DFT results

crystal & system & method & remark & result \\
\hline
interstitial O in amorphous In2O3 & at a site where it rests at charge 0 as a peroxide ion, with O bonded to In at 2.13 Å, In at 2.32 Å, and O bonded to In at 2.18 Å, In at 2.20 Å, In at 2.47 Å, Fermi level at the conduction band minimum, against ½O2 & DD-PBE0 & a learned potential made the glass; not checked against measurements, and a related check on crystals missed; a single hole may be bound too weakly; one site in one model & formation energy (charge -1) -0.18 eV \\
adsorbed SiN(C(CH₃)(NCH(CH₃)₂))(CH(CH₃)₂) species on CoSi₂(111) terminated at its Si layer & - & r²SCAN+rVV10//rev-vdW-DF2 & the same calculation in rev-vdW-DF2 missed its lab check & formation energy (against CH4(g), NH3(g), SiH4(g) and H2(g)) 4.96 eV \\
cyclic C(C)CCHCHCH adsorbed on the Rh(211) surface & - & r²SCAN+rVV10//rev-vdW-DF2 & the same calculation in rev-vdW-DF2 missed its lab check; the slab's lower magnetic state isn't used & formation energy (against CH4(g) and H2(g)) 6.52 eV \\
PF bound to the (001) face of β-Mo₂N terminated by both molybdenum and nitrogen & - & r²SCAN+rVV10//rev-vdW-DF2 & the same calculation in rev-vdW-DF2 missed its lab check; some starts fell apart, so it may be short-lived & formation energy (against HF(g), PH3(g) and H2(g)) -2.85 eV \\
CCH₂CH₂CO adsorbed on the Ru (0001) facet & - & RPBE//rev-vdW-DF2 & the same calculation in rev-vdW-DF2 missed its lab check & formation energy (against CH4(g), H2O(g) and H2(g)) 4.51 eV \\
CH₃CNCH₃ adsorbed on the Al-terminated θ-CuAl₂(001) surface & - & rev-vdW-DF2 & this method missed its lab check & formation energy (against CH4(g), NH3(g) and H2(g)) 2.17 eV \\
Ni(cyclo[C(CHCH3)CHCHCHCH])(EtCp) adsorbed on Ni(111) & - & RPBE//rev-vdW-DF2 & the same calculation in rev-vdW-DF2 missed its lab check & formation energy (against Ni(s), CH4(g) and H2(g)) 17.44 eV \\
Ta(CH₃O) adsorbed on the N-terminated (101̄1) surface of ε-TaN & - & optB88-vdW//rev-vdW-DF2 & the same calculation in rev-vdW-DF2 missed its lab check & formation energy (against Ta(s), CH4(g), H2O(g) and H2(g)) -0.20 eV \\
interstitial F in amorphous In-Zn oxide (In:Zn = 1:1) & at a site where it rests at charge -1 as a fluoride ion, with F bonded to Zn at 2.10 Å, Zn at 2.11 Å, In at 2.29 Å, Fermi level at the conduction band minimum, against ½F2 & DD-PBE0 & a learned potential made the glass; not checked against measurements; one site in one model & formation energy (charge -1) -2.69 eV \\
substitutional N on the O site in amorphous In-Ga-O (In:Ga = 1:1) & in place of an O atom that was bonded to Ga at 1.90 and 1.92 Å and In at 2.24 Å, Fermi level at the bottom of the conduction band, with 1/2 N₂ and 1/2 O₂ as references & HSE06 (relaxed in HSE06) & a learned potential made the glass; not checked against measurements, and a related check on crystals missed; one site in one model; may include the glass's own relaxation; includes a lasting rearrangement of the glass & formation energy (charge +1) 4.88 eV \\
substitutional Cl on the O site in amorphous In-Zn-O (In:Zn = 1:2) & in place of an O atom that was bonded to Zn at 1.87 and 1.89 Å and In at 2.13 Å, Fermi level at the bottom of the conduction band, with 1/2 Cl₂ and 1/2 O₂ as references & HISS & a learned potential made the glass; not checked against measurements; one site in one model & formation energy (charge +1) 0.93 eV \\
low-density amorphous InGaZnO₄ (5.24 g/cm³) with one O atom replaced by F & in place of an O atom that was bonded to Zn at 1.86 and 1.89 Å and In at 2.05 Å, Fermi level at the bottom of the conduction band, with 1/2 F₂ and 1/2 O₂ as references & HISS & a learned potential made the glass; not checked against measurements; one site in one model; includes a lasting rearrangement of the glass & formation energy (charge -1) 0.31 eV \\